| crystal | theory | net change in energy since the start [eV] |
|---|---|---|
| SiC: 4H-SiC with 1 B, 2 C and 1 N added, and 1 Si removed, in charge state +1, structure 388cf9 | PBEsol | -0.68 |